Computed values

DFT-r2SCAN predicts that rhombohedral InP3 (R-3m) has a bare Drude plasma energy of 1.76 eV, a first (lowest) plasmon energy of 16.49 eV, a total solar absorptance of an opaque surface of 58 %, a luminous transmittance T_lum for a 10 nm thin film of 25 %, a hyperbolic bandwidth of 0.00 eV and a mean imaginary part of the interband dielectric function from 800 to 2500 nm of 2.2.
r2SCAN+rVV10 gives triclinic C24H26Cr (P-1) a distance between the nearest carbon and hydrogen atoms of 1.08 Å, a C–C nearest-neighbor distance of 1.39 Å and a distance between the nearest chromium and carbon atoms of 2.23 Å.
DFT-r2SCAN gives PtGeAs (P21/c) an energy above the convex hull of 0.0 meV atom⁻¹, a cohesive energy per atom of 4.62 eV per atom, a mass density of 10.4 g/cm^3 and an energy of formation including the spin-orbit interaction of -0.464 eV per atom.
r2SCAN+rVV10 gives monoclinic ScTl2P2S7 (C2) a centre of gravity of the occupied S 3p states with respect to the top of the valence band of -2.36 eV.